Simulation summary

1. free-standing (001) slab of nonpolar orthorhombic (Pbcn) ZrO₂ with 4 cation layers, indexed on a 5.0 × 5.6 × 5.2 Å cell, bare: r2SCAN+rVV10 (remark: not checked against measurements; the Pbcn crystal isn't quite a minimum; the film left that phase as it relaxed, and what it became depends on the search) surface excess energy per unit area relative to the parent crystal, averaged over both sides 1.696 J/m^2, relative energy ΔE referenced to monoclinic P21/c bulk 889.8 meV per cation, magnitude of the vacuum-level step across the film 0.00 eV
2. substrate-free HfO₂ film with a thickness of 8 cation layers, cut parallel to the (101) plane of the polar Pca21 crystal, polar axis c, at +1.5% biaxial strain, bare: r2SCAN+rVV10 (remark: not checked against measurements; includes the effect of the field from its faces' net charge; it may have no barrier to the lower form; only metastable) surface excess energy per unit area, averaged over both sides and referenced to the equally strained crystal 2.272 J/m^2, relative energy (unstrained monoclinic P21/c bulk taken as zero) 728.0 meV per cation, E_rel with respect to the lowest minimum located for this film 78 meV per cation
3. substrate-free Hf₀.₅Zr₀.₅O₂ film with a thickness of 8 cation layers, cut parallel to the (011) plane of the polar Pca21 crystal, polar axis c, Hf and Zr in alternate planes, with 2 × (OH⁻ added on the positive face and H⁺ added on the negative face) per 37 Å² cell: LDA on r2SCAN+rVV10 geometries (remark: not checked against measurements; includes the effect of the field from its faces' net charge) surface excess energy per unit area relative to the parent crystal and gaseous H₂O at 0 K, averaged over both sides 0.977 J/m^2, ΔE vs. bulk m-phase (P21/c) and free H₂O at 0 K 329.1 meV per cation